DFT results

Q: What does PBEsol with a finer k-mesh on r2SCAN+rVV10 geometries give for a shorted capacitor of wurtzite AlN (0001) on Pt(111) and under Ti-ended TiN(111) (8 cation planes thick, fcc Pt and rock-salt TiN strained to fit the film, abrupt single-domain model, polarized toward the top interface) (remark: the same calculation in HSE06 missed its lab check; an electrode reconstructed)?
A: The electron barrier (interface that the polarization points away from) is 2.96 eV, the electron barrier (interface that the polarization points toward) is 2.18 eV, the hole barrier (interface that the polarization points away from) is 1.24 eV and the hole barrier (interface that the polarization points toward) is 2.02 eV.

Q: What does r2SCAN+rVV10 give for a zero-bias (short-circuit) wurtzite GaN(0001) capacitor with two NbO2-terminated SrNbO3(001) contacts (8 cation planes, cubic perovskite SrNbO3 electrodes strained to the film, single domain) (remark: the same calculation in HSE06 missed its lab check; an interface reacted; sensitive to the k-mesh; in GaN, electron barriers came out too high and hole barriers too low)?
A: The electron barrier (interface that the polarization points away from) is 0.69 eV, the electron barrier (interface that the polarization points toward) is 0.89 eV, the hole barrier (interface that the polarization points away from) is 1.63 eV and the hole barrier (interface that the polarization points toward) is 1.44 eV.

Task: estimate the PBEsol on r2SCAN+rVV10 geometries result for a polar orthorhombic Hf0.5Zr0.5O2(111) thin film (space group Pca2_1) with iridium (111) top and bottom electrodes shorted together (6 cation planes thick, ordered alloy, fcc Ir strained to fit the film, abrupt single-domain model, polarization counted from cubic fluorite, with 1/2 O added for each outermost cation at its top interface, polarized away from the top interface) (remark: the same calculation in HSE06 missed its lab check).
Answer: electron barrier (interface that the polarization points away from) 2.51 eV, electron barrier (interface that the polarization points toward) 1.99 eV, hole barrier (interface that the polarization points away from) 1.48 eV and hole barrier (interface that the polarization points toward) 2.00 eV

Q: What does PBEsol with a finer k-mesh on r2SCAN+rVV10 geometries give for an MFM capacitor at V = 0 (film: Pca21 HfO2 (001), both electrodes: HfN (111) with N termination) (8 cation monolayers, rocksalt HfN epitaxially strained to the ferroelectric, atomically sharp interfaces, monodomain, P referenced to the Fm-3m fluorite phase) (remark: the same calculation in HSE06 missed its lab check; the electrode is strained by up to 5.8%; an electrode reconstructed)?
A: The electron barrier (interface that the polarization points away from) is 2.10 eV, the electron barrier (interface that the polarization points toward) is 2.39 eV, the hole barrier (interface that the polarization points away from) is 2.35 eV and the hole barrier (interface that the polarization points toward) is 2.06 eV.

Task: estimate the HSE06 band edges on the r2SCAN+rVV10 line-up result for an orthorhombic (Pca2_1) Hf0.5Zr0.5O2(111) ferroelectric capacitor with Ru(0001) electrodes at zero bias (6 cation planes thick, ordered alloy, hcp Ru strained to fit the film, abrupt single-domain model, polarization counted from cubic fluorite, with Sn in place of all the outermost cations at its top interface, polarized away from the top interface) (remark: this method missed its lab check; the film became distorted at an interface).
Answer: electron barrier (interface that the polarization points away from) 2.91 eV, electron barrier (interface that the polarization points toward) 2.53 eV, hole barrier (interface that the polarization points away from) 2.78 eV and hole barrier (interface that the polarization points toward) 3.15 eV

Task: estimate the RPBE on r2SCAN+rVV10 geometries result for a short-circuited Ag(001)/PbTiO3(001)/Ag(001) capacitor with a tetragonal P4mm film (16 cation planes, lower termination TiO2, upper termination PbO, face-centered cubic Ag epitaxially strained to the film, no intermixing, single domain, P away from the lower interface) (remark: the same calculation in HSE06 missed its lab check; the electrode is strained by up to 5.0%; sensitive to the k-mesh; a band edge is near the Fermi level in r2SCAN+rVV10, so carriers may spill into the film).
Answer: electron barrier (interface that the polarization points away from) 0.98 eV, electron barrier (interface that the polarization points toward) 0.09 eV, hole barrier (interface that the polarization points away from) 0.76 eV and hole barrier (interface that the polarization points toward) 1.64 eV

Task: estimate the r2SCAN+rVV10 result for the TiN/Al0.67Sc0.33N/TiN stack in short circuit ((0001)-oriented wurtzite film, Ti-terminated (111) electrodes) (8 ML (cation planes), minority cation in zigzag chains, rocksalt TiN strained in-plane to the film, sharp interfaces, single domain, interfacial metal layer of the top electrode replaced by Nb, P pointing away from the top interface) (remark: the same calculation in HSE06 missed its lab check; the electrode is strained by up to 5.6%).
Answer: electron barrier (interface that the polarization points away from) 0.74 eV, electron barrier (interface that the polarization points toward) 1.76 eV, hole barrier (interface that the polarization points away from) 2.66 eV and hole barrier (interface that the polarization points toward) 1.63 eV

Q: What does HSE06 band edges on the r2SCAN+rVV10 line-up give for a wurtzite Al0.86Sc0.14N(0001) capacitor with N-terminated WN(0001) electrodes under short-circuit boundary conditions (8 cation layers, cation-ordered alloy with the minority species in zigzag chains, NiAs-structured WN strained into lattice match with the film, sharp-interface monodomain model) (remark: this method missed its lab check; an electrode reconstructed)?
A: The electron barrier (interface that the polarization points away from) is 3.34 eV, the electron barrier (interface that the polarization points toward) is 3.67 eV, the hole barrier (interface that the polarization points away from) is 1.52 eV and the hole barrier (interface that the polarization points toward) is 1.19 eV.

Task: estimate the PBEsol with a finer k-mesh on r2SCAN+rVV10 geometries result for an orthorhombic (Pca2_1) HfO2(001) ferroelectric capacitor with W(110) electrodes at zero bias (d = 8 cation planes, bcc W electrodes pseudomorphically strained to the film, abrupt single-domain model, fluorite-referenced polarization (cubic reference), per top-interface outermost cation −1/2 O, +1/2 N, polarization facing the top interface) (remark: the same calculation in HSE06 missed its lab check).
Answer: electron barrier (interface that the polarization points away from) 1.47 eV, electron barrier (interface that the polarization points toward) 1.16 eV, hole barrier (interface that the polarization points away from) 2.90 eV and hole barrier (interface that the polarization points toward) 3.21 eV

Task: estimate the r2SCAN+rVV10 result for a parallel-plate capacitor of wurtzite-type Al0.67Sc0.33N(0001) with both W(110) plates grounded (8 cation planes thick, ordered alloy with zigzag chains of the rarer cation, bcc W strained to fit the film, abrupt single-domain model, with 1 N added for each outermost cation at its top interface, polarized toward the top interface) (remark: the same calculation in HSE06 missed its lab check).
Answer: electron barrier (interface that the polarization points away from) 1.02 eV, electron barrier (interface that the polarization points toward) 1.93 eV, hole barrier (interface that the polarization points away from) 2.37 eV and hole barrier (interface that the polarization points toward) 1.46 eV

Task: estimate the PBEsol on r2SCAN+rVV10 geometries result for wurtzite Al0.67Sc0.33N(0001) grown on Pt(111) and capped with W(110), under short-circuit conditions (8 cation planes thick, ordered alloy with zigzag chains of the rarer cation, fcc Pt and bcc W strained to fit the film, abrupt single-domain model, polarized toward the top interface) (remark: the same calculation in HSE06 missed its lab check; an electrode reconstructed).
Answer: electron barrier (interface that the polarization points away from) 1.50 eV, electron barrier (interface that the polarization points toward) 1.16 eV, hole barrier (interface that the polarization points away from) 1.24 eV and hole barrier (interface that the polarization points toward) 1.57 eV

Q: What does LDA on r2SCAN+rVV10 geometries give for a RuAl/Hf0.5Zr0.5O2/RuAl capacitor (polar Pca2_1 (001) film, (110) electrodes, short-circuited) (10 cation layers, ordered cation arrangement, CsCl-type RuAl pseudomorphic to the film, single ferroelectric domain, abrupt junctions, P relative to centrosymmetric cubic fluorite) (remark: the same calculation in HSE06 missed its lab check)?
A: The electron barrier (interface that the polarization points away from) is 1.34 eV, the electron barrier (interface that the polarization points toward) is 1.39 eV, the hole barrier (interface that the polarization points away from) is 2.65 eV and the hole barrier (interface that the polarization points toward) is 2.60 eV.

Q: What does PBEsol with a finer k-mesh on r2SCAN+rVV10 geometries give for a shorted capacitor of polar (Pca21) HfO2 (001) between Mo(110) electrodes (8 cation planes thick, bcc Mo strained to fit the film, abrupt single-domain model, polarization counted from cubic fluorite, with 1 O removed for each outermost cation at its top interface, polarized away from the top interface) (remark: the same calculation in HSE06 missed its lab check)?
A: The electron barrier (interface that the polarization points away from) is 1.43 eV, the electron barrier (interface that the polarization points toward) is 2.10 eV, the hole barrier (interface that the polarization points away from) is 3.00 eV and the hole barrier (interface that the polarization points toward) is 2.32 eV.

Task: estimate the LDA on r2SCAN+rVV10 geometries result for a tetragonal PbTiO3(001) film (space group P4mm) between two short-circuited NbO2-terminated SrNbO3(001) electrodes (17 cation planes thick, ending in PbO, cubic perovskite SrNbO3 strained to fit the film, started as one domain, polarity named as it started) (remark: the same calculation in HSE06 missed its lab check; the film split into two opposed domains, so its polarization and field are only means; the relaxation didn't fully converge; sensitive to the k-mesh; sensitive to spin; carriers spilled into the film in r2SCAN+rVV10, so barriers and fields reflect a pinned band edge, not the interface; rough, as the potential in the film isn't linear).
Answer: electron barrier (interface that the polarization points away from) -0.56 eV, electron barrier (interface that the polarization points toward) -0.68 eV, hole barrier (interface that the polarization points away from) 2.02 eV and hole barrier (interface that the polarization points toward) 2.15 eV

Q: What does PBEsol with a finer k-mesh on r2SCAN+rVV10 geometries give for a shorted capacitor of polar (Pca21) HfO2 (111) between Ru(0001) electrodes (6 cation planes thick, hcp Ru strained to fit the film, abrupt single-domain model, polarization counted from cubic fluorite, with 1/2 O removed and 1/2 F added for each outermost cation at its top interface, polarized away from the top interface) (remark: the same calculation in HSE06 missed its lab check)?
A: The electron barrier (interface that the polarization points away from) is 1.59 eV, the electron barrier (interface that the polarization points toward) is 2.03 eV, the hole barrier (interface that the polarization points away from) is 2.79 eV and the hole barrier (interface that the polarization points toward) is 2.34 eV.

Task: estimate the LDA on r2SCAN+rVV10 geometries result for an MFM capacitor at V = 0 (film: Pca21 ZrO2 (001), both electrodes: TiN (111) with Ti termination) (8 cation planes thick, rock-salt TiN strained to fit the film, abrupt single-domain model, polarization counted from cubic fluorite, with 1/2 O added for each outermost cation at its top interface, polarized away from the top interface) (remark: the same calculation in HSE06 missed its lab check; a band edge is near the Fermi level in r2SCAN+rVV10, so carriers may spill into the film; electrons in the film probably pin an interface's barrier).
Answer: electron barrier (interface that the polarization points away from) 0.47 eV, electron barrier (interface that the polarization points toward) 0.24 eV, hole barrier (interface that the polarization points away from) 3.35 eV and hole barrier (interface that the polarization points toward) 3.58 eV

Task: estimate the LDA on r2SCAN+rVV10 geometries result for an MFM capacitor at V = 0 (film: Pca21 Hf0.5Zr0.5O2 (001), both electrodes: TiN (111) with N termination) (ordered-alloy film 8 cation planes thick, rock-salt TiN strained to match it, abrupt single-domain model, polarization from the cubic fluorite reference, 1/2 fewer O per outermost cation at the top interface, P pointing away from the top interface) (remark: the same calculation in HSE06 missed its lab check).
Answer: electron barrier (interface that the polarization points away from) 2.14 eV, electron barrier (interface that the polarization points toward) 3.87 eV, hole barrier (interface that the polarization points away from) 1.92 eV and hole barrier (interface that the polarization points toward) 0.19 eV

Q: What does TASK on r2SCAN+rVV10 geometries give for a parallel-plate capacitor of wurtzite-type Al0.67Sc0.33N(0001) with both Mo(110) plates grounded (8 cation planes thick, ordered alloy with zigzag chains of the rarer cation, bcc Mo strained to fit the film, abrupt single-domain model, with 1 N removed and 1 O added for each outermost cation at its top interface, polarized away from the top interface) (remark: the same calculation in HSE06 missed its lab check)?
A: The electron barrier (interface that the polarization points away from) is 1.28 eV, the electron barrier (interface that the polarization points toward) is 1.82 eV, the hole barrier (interface that the polarization points away from) is 2.77 eV and the hole barrier (interface that the polarization points toward) is 2.23 eV.

Q: What does PBEsol on r2SCAN+rVV10 geometries give for a polar orthorhombic HfO2(111) thin film (space group Pca2_1) with vanadium (111) top and bottom electrodes shorted together (6-cation-layer film, bcc-V strained to the film lattice, abrupt monodomain model, polarization referenced to the cubic fluorite phase) (remark: the same calculation in HSE06 missed its lab check; an electrode reconstructed)?
A: The electron barrier (interface that the polarization points away from) is 1.12 eV, the electron barrier (interface that the polarization points toward) is 1.27 eV, the hole barrier (interface that the polarization points away from) is 3.24 eV and the hole barrier (interface that the polarization points toward) is 3.09 eV.

Q: What does spin-polarized r2SCAN+rVV10 on geometries relaxed without spin give for a short-circuited Cr(001)/PbZr0.5Ti0.5O3(001)/Cr(001) capacitor with a tetragonal P4mm film (16 cation planes thick, ending in (Zr,Ti)O2 below and PbO above, ordered alloy, bcc Cr strained to fit the film, abrupt single-domain model, polarized away from the top interface) (remark: the same calculation in HSE06 missed its lab check; sensitive to spin; carriers spilled into the film in r2SCAN+rVV10, so barriers and fields reflect a pinned band edge, not the interface; electrons in the film probably pin an interface's barrier)?
A: The electron barrier (interface that the polarization points away from) is 0.23 eV, the electron barrier (interface that the polarization points toward) is -0.12 eV, the hole barrier (interface that the polarization points away from) is 2.57 eV and the hole barrier (interface that the polarization points toward) is 2.92 eV.

Task: estimate the PBEsol with a finer k-mesh on r2SCAN+rVV10 geometries result for an MFM capacitor at V = 0 (film: Pca21 HfO2 (001), both electrodes: TiC (111) with Ti termination) (8 cation monolayers, rocksalt TiC epitaxially strained to the ferroelectric, atomically sharp interfaces, monodomain, P referenced to the Fm-3m fluorite phase) (remark: the same calculation in HSE06 missed its lab check; the film became distorted at an interface).
Answer: electron barrier (interface that the polarization points away from) 0.92 eV, electron barrier (interface that the polarization points toward) 0.47 eV, hole barrier (interface that the polarization points away from) 3.43 eV and hole barrier (interface that the polarization points toward) 3.88 eV

Q: What does TASK on r2SCAN+rVV10 geometries give for a shorted capacitor of polar (Pca21) Hf0.5Zr0.5O2 (001) between Ta-ended TaN(111) electrodes (8 cation planes thick, ordered alloy, rock-salt TaN strained to fit the film, abrupt single-domain model, polarization counted from cubic fluorite, with 1 O removed for each outermost cation at its top interface, polarized away from the top interface) (remark: the same calculation in HSE06 missed its lab check)?
A: The electron barrier (interface that the polarization points away from) is 1.86 eV, the electron barrier (interface that the polarization points toward) is 2.19 eV, the hole barrier (interface that the polarization points away from) is 3.49 eV and the hole barrier (interface that the polarization points toward) is 3.16 eV.

Task: estimate the PBEsol on r2SCAN+rVV10 geometries result for wurtzite Al0.67Sc0.33N(0001) sandwiched between short-circuited Ru(0001) electrodes (8 cation planes thick, ordered alloy with zigzag chains of the rarer cation, hcp Ru strained to fit the film, abrupt single-domain model, with 1/3 N added for each outermost cation at its top interface, polarized away from the top interface) (remark: the same calculation in HSE06 missed its lab check).
Answer: electron barrier (interface that the polarization points away from) 1.64 eV, electron barrier (interface that the polarization points toward) 1.40 eV, hole barrier (interface that the polarization points away from) 1.11 eV and hole barrier (interface that the polarization points toward) 1.35 eV

Q: What does HSE06 band edges on the r2SCAN+rVV10 line-up give for an MFM capacitor at V = 0 (film: Pca21 ZrO2 (001), both electrodes: TiC (111) with Ti termination) (8 cation monolayers, rocksalt TiC epitaxially strained to the ferroelectric, atomically sharp interfaces, monodomain, P referenced to the Fm-3m fluorite phase) (remark: this method missed its lab check; the film became distorted at an interface)?
A: The electron barrier (interface that the polarization points away from) is 0.94 eV, the electron barrier (interface that the polarization points toward) is 0.81 eV, the hole barrier (interface that the polarization points away from) is 4.60 eV and the hole barrier (interface that the polarization points toward) is 4.72 eV.